DFT results

- InGa4AlAs6 in P3m1, -1.5% strain along [0001], no Poisson relaxation: PBEsol (remark: doubtful: the gap is so narrow that the bands may be inverted) hole mass (harmonic mean over directions) 0.111 m_e
- PbSi2C2Sn in P3m1: SevenNet-l3i5 (machine-learned potential) lowest optical phonon at the zone centre (negative if imaginary) 25.18 cm⁻¹
- SrBiO2I in Cmcm: PBEsol bulk modulus 41 GPa
- MgGeAs2 in Pna21: PBE hole mass (harmonic mean over directions) 0.160 m_e, shear modulus (Hill average) 24.81 GPa, Young's modulus (Hill average) 64.17 GPa, Poisson's ratio (Hill average) 0.293, longitudinal speed of sound in a polycrystal 4.601 km/s